First-principles data

[r2SCAN meta-GGA] δ-Pd2Al3 (P-3m1), neutral Al-on-Pd antisite, 30-atom cell, Al-rich: formation enthalpy = 0.01 eV
[DFT-LDA] GaSe, neutral gallium-site vacancy in a sheet, 36-atom supercell at -0.8% equibiaxial in-plane strain, gallium-rich environment (remark: doubtful: it includes the strain energy of another functional's geometry): formation enthalpy = 2.82 eV